Calculated properties

rev-vdW-DF2 run on CH3I surface species on a NiAl(100) slab with aluminum termination finished: shortest bond from adsorbate I to surface Al = 2.75 Å, C-H bond length within the adsorbate = 1.09 Å, C-I bond length within the adsorbate = 2.25 Å